Simulation summary

## a-InGaZnO4 (6.9 OH/nm²), surface Ga atom (bonded to 4 O, and to Cl of the adsorbate; 2.0 Å below the adsorbate-free surface's top heavy atom) beside reacted TaCl5 (split into Cl4Ta (on In and O) and Cl (on Ga)), coverage 0.86 × 10¹⁴ cm⁻²
PBEsol ΔSCF on r2SCAN+rVV10 geometries results
remark: its lab check passed, but had no case like this; one small patch, and a learned potential made the glass; the surface is metastable, as it has a lower form; its calibration, in a metal, may not carry over; other products may be lower
binding energy E_b of the gallium 2p3/2 level with respect to the vacuum level of the surface without adsorbates (calibrated to one measured line): 1121.74 eV

## hydroxylated α-Al2O3(0001) (15.3 bridging OH/nm²), O atom (in C3H8AlO2; bonded to C and Al; accepting an H bond from O) of the adsorbed product of the step O-AlMe(OiPr)* + H2O → O-Al(OH)(OiPr)* + CH4 (earlier: AlMe2(OiPr) monomer binds at O-H and loses Me as CH4), coverage 0.73 × 10¹⁴ cm⁻²
PBEsol ΔSCF on r2SCAN+rVV10 geometries results
remark: not checked against measurements; the product may have lower forms
O 1s XPS chemical shift vs. the O atom bonded to C and Al in gas-phase dimethylaluminium isopropoxide (DMAI): -1.89 eV

## CH3F* on Mo(110)
RPBE//rev-vdW-DF2 results
remark: the same calculation in rev-vdW-DF2 missed its lab check
ΔE_ads (negative for stable adsorption): 0.08 eV
reaction energy to form it from the gases CH4, HF and H2: 1.29 eV

## an isolated pair of neutral He and Sr atoms, lowest electronic state found, relative to the separate atoms
scalar-relativistic CCSD(T) results
remark: not checked against measurements
E_int at R = 2.2 Å: 0.653 eV
E_int at R = 2.4 Å: 0.463 eV
E_int at R = 2.6 Å: 0.342 eV
E_int at R = 2.8 Å: 0.254 eV
E_int at R = 3 Å: 0.187 eV
E_int at R = 3.25 Å: 0.123 eV

## a-SiO2 (4.1 OH/nm²), etch step (*O)3SiF + HCOOH(g) → (*O)2SiF(OCHO) + *OH (HCOOH breaking the Si-O back bond), central Si with r(Si–F) = 1.59 Å and r(Si–O) = 1.60, 1.61, 1.63 Å before reaction, scissile bond 1.63 Å, A_cell = 1.45 nm²
transition-state theory on RPBE//r2SCAN+rVV10 results
remark: r2SCAN+rVV10 missed its lab check on barriers; one patch of a glass that a learned potential made; one site of one small amorphous model; the reference surface relaxed to a lower form; the surface is metastable, as it has a lower form
log10 of the forward rate per vacant site (s⁻¹) from the gas at a reactant partial pressure of 1 Torr and 250 °C: -11.4
log10 of the forward rate per vacant site (s⁻¹) from the gas at a reactant partial pressure of 1 Torr and 600 °C: -6.6

## the reaction Al(C2H5)2* → Al(C2H5)* + C2H5* on Al-terminated RuAl(100)
optB88-vdW//rev-vdW-DF2 results
remark: the same calculation in rev-vdW-DF2 missed its lab check
activation energy from the adsorbed reactant: 0.45 eV

## TiPt8 [No. 139]
DFT-HSE06 results
remark: not checked against measurements; this method has a lower state, which isn't used
a-axis ρ₀λ figure of merit in the constant-mean-free-path approximation: 8.16 ×10⁻¹⁶ Ω m²
ρλ along the c axis at constant λ: 7.16 ×10⁻¹⁶ Ω m²
(ρ₀λ)_avg, average over transport directions, constant mean free path: 7.79 ×10⁻¹⁶ Ω m²

## Si3N4 (silicon nitride) [No. 176], β-Si3N4-type lattice, compressed along [0001], other strains unconstrained
DFT-r2SCAN results
remark: past the first instability in r2SCAN
interatomic distance of the most elongated Si-N neighbor pair at 24% strain in compression: 1.735 Å
interatomic distance of the most elongated Si-N neighbor pair at 25% strain in compression: 1.749 Å
interatomic distance of the most elongated Si-N neighbor pair at 25.5% strain in compression: 1.753 Å

## NH adlayer/β-Mo2N(001) (Mo/N-terminated), in-plane cell area 1.08 nm²
rev-vdW-DF2 results
remark: not checked against measurements
E_form per adsorbate (mean, 0.9 nm⁻², reference states NH3(g), H2(g)): -0.87 eV
E_form per adsorbate (mean, 3.7 nm⁻², reference states NH3(g), H2(g)): -0.63 eV
E_form per adsorbate (mean, 5.6 nm⁻², reference states NH3(g), H2(g)): -0.36 eV
E_form per adsorbate (mean, 6.5 nm⁻², reference states NH3(g), H2(g)): -0.27 eV
E_form per adsorbate (mean, 16.7 nm⁻², reference states NH3(g), H2(g)): 0.48 eV

## a-HfO2/a-InGaZnO4 interface with a nearby oxygen vacancy, a-HfO2 side, 0.0 Å from interface 1, local coordination 2 Hf + 1 In + 1 Zn
DFT-HSE06 results
remark: one site in one model; one charge is only metastable; includes a wider rearrangement of the stack; not converged with the cell's size; a lower structure may be missing; this method missed its lab check
+2/+1 CTL referenced to the VBM of amorphous InGaZnO4: 4.13 eV
E_C − E_t (+2/+1, a-InGaZnO4): -1.51 eV
+2/+1 CTL referenced to the VBM of amorphous HfO2: 3.87 eV
E_C − E_t (+2/+1, a-HfO2): 1.69 eV
+2/0 CTL referenced to the VBM of amorphous InGaZnO4: 3.41 eV
E_C − E_t (+2/0, a-InGaZnO4): -0.79 eV

## MgO [Fm-3m], Nb on Mg's site, in its lowest form at each charge
DD-r2SCAN results
remark: the supercell may bias an open shell's anisotropy; not checked against measurements
lowest (most negative or least positive) strain derivative of the formation energy among defect orientations, (001) biaxial tension, charge state +2, Fermi level at the valence band maximum: -151 meV/%
biaxial strain coefficient of the defect formation energy ((001) plane, tensile positive), highest value over all orientations, charge state +2, Fermi energy at the valence-band edge: -117 meV/%
strain sensitivity of the defect formation energy under [110] uniaxial tensile stress, signed minimum over orientations (q = +2, Fermi level at VBM): -71 meV/%
formation energy change per unit tensile strain under [110] uniaxial stress, highest value over orientations, q = +2, E_F at the valence band maximum: -55 meV/%

## amorphous indium gallium zinc oxide with an atomic ratio of In:Ga:Zn = 10:1:1, In atom (bonded to 5 O; 3.18 Å from the defect) at an O vacancy (charge 0; the missing O was bonded to 3 In; nearest metals In at 1.8 Å, In at 1.8 Å, In at 3.0 Å, In at 3.2 Å and In at 3.5 Å)
DFT-r2SCAN results
remark: not checked against measurements; a learned potential made the glass; with the core hole its sign may differ
In 1s binding energy shift in the initial-state approximation, relative to the In mean in the pristine film: -0.09 eV
change in the atom's initial-state In 1s binding energy on introducing the defect: 0.05 eV

## diffusion of the Al vacancy along the Σ5 (310)[001] symmetric tilt grain boundary in CsCl-type RhAl
DFT-PBEsol results
remark: not checked against measurements
migration barrier along [001]: 1.05 eV
migration barrier along [1-30]: 3.26 eV
excess migration barrier over bulk for the easiest direction: -1.10 eV
migration barrier in the easiest direction minus the bulk's, plus the segregation energy: -1.35 eV

## Rh (rhodium) [No. 225], exchange of a host Rh atom with a neighboring Rh vacancy, 2.69 Å hop along (0, 0.5, 0.5) in fractional coordinates
DFT-PBEsol results
remark: not checked against measurements
migration barrier: 1.96 eV

## alpha-aluminum fluoride [No. 167], C in an interstitial position (C_{i})
DFT-HSE06 results
remark: a lower state may be missing; the guest may have taken a host atom's site; the host's gap may be too narrow; this method missed its lab check
charge-state transition level (+2/+4) referenced to the VBM: 2.83 eV
charge-state transition level (+2/+4) under the CBM: 7.70 eV

## an adlayer of C6H6 on Si-terminated C49-TiSi2(021) (axes a < c < b), 1.36 nm² cell
optB88-vdW//rev-vdW-DF2 results
remark: not checked against measurements
coverage-averaged adsorption energy at 0.7/nm², per adsorbate, negative when stable: -0.58 eV
coverage-averaged adsorption energy at 1.5/nm², per adsorbate, negative when stable: -0.60 eV
coverage-averaged adsorption energy at 2.2/nm², per adsorbate, negative when stable: -0.61 eV
coverage-averaged adsorption energy at 2.9/nm², per adsorbate, negative when stable: -0.63 eV

## Si2N2O (disilicon dinitride oxide) [No. 36], substitutional C impurity at the N site (C_{N}), charge 0, spin 1/2, about C1 symmetry, nucleus: Si with 1 O at 1.62 Å, 2 N at 1.72 to 1.73 Å and 1 C at 1.81 Å, 1.81 Å from the atom with the most spin
PBEsol on HSE06 geometries results
Voronoi spin population of the atom: 0.015 electrons

## lone palladium adatom on suspended monolayer 1H-WSe2 with one oxygen dopant replacing an Se atom of the upper face
rev-vdW-DF2 on r2SCAN+rVV10 geometries results
remark: not checked against measurements
penetration barrier from above, relative to the landing site: 3.40 eV
energy barrier for penetration through the sheet from below, measured from the landing site: 3.58 eV

## bare Ru(0001) surface, band of the rock of CH3 bonded to N (mixed with the skeletal bend at N bonded to two C and two Ru; Hf-N stretch of N bonded to two C and Hf; the 4th highest in wavenumber of 4 such; 2 modes per cell) at the reacting site after the step Hf(NMe2)4 → Hf(NMe2)3* + NMe2*, in-plane cell area of 1.0 nm²
r2SCAN+rVV10 results
remark: such values missed their lab check in r2SCAN+rVV10; the product may have lower forms
intensity-weighted average harmonic wavenumber: 520 cm⁻¹
ω_harm (D in place of H): 449 cm⁻¹

## antipolar Pbca-ZrO2 with 3.12% O-site vacancies that are not charge-compensated, Zr32O62 supercell, zero stress
r2SCAN+rVV10 results
effective number of nearest neighbors of Zr: 6.6
mean bond length of zirconium atoms: 2.146 Å
effective number of nearest neighbors of O: 3.4
mean bond length of oxygen atoms: 2.144 Å

## gaseous SnMeBr, name: bromo(methyl)tin
binary-encounter-Bethe (BEB) theory on Hartree-Fock orbitals with an ωB97M-V threshold results
remark: not checked against measurements
σ_max (total electron-impact ionization): 11.6 Å²
electron energy at the peak of the ionisation cross section: 58 eV

## SiC [P63mc], slip by 1/3[1-100] on (0001), in the glide set
PBEsol on r2SCAN geometries results
remark: not checked against measurements
unstable stacking fault energy γ_usf with relaxation only normal to the slip plane: 2990 mJ/m²
generalised stacking fault energy at complete slip, with relaxation restricted to the normal direction: -37.0 mJ/m²

## gaseous BH3(py)⁻, doublet, anion of: trihydrido(pyridine)boron
ωB97X-D3(BJ) results
Hirshfeld charge on B: -0.10 e
Hirshfeld charge per terminal H on the central B atom: -0.14 e
Hirshfeld charge on the pyridine ligand: -0.48 e
spin population (Hirshfeld) of the boron atom: 0.02
Hirshfeld spin population per terminal H on the central B: 0
Hirshfeld spin population on the pyridine ligand: 0.96

## Sn at the Σ9 symmetric tilt grain boundary with [1-10] tilt axis and (221) habit plane in fcc Au, solute at its minimum-energy site, area per solute 0.77 nm²
DFT-r2SCAN results
closest Sn-Au separation at the solute atom: 2.76 Å
Bader partial charge of the Sn impurity atom: 0.92 e
Voronoi cell volume of the Sn solute: 18.7 Å3